First-principles data

Task: estimate the DFT-r2SCAN result for a Ga atom (bonded to 4 O at 1.78 to 1.92 Å) in amorphous InGaZnO4 of low density (5.24 g/cm³) (defect-free, quenched sample 4) (remark: such values missed their lab check; a learned potential made the glass).
Answer: ⁷¹Ga quadrupolar coupling constant C_Q -26.4 MHz and electric field gradient asymmetry parameter 0.62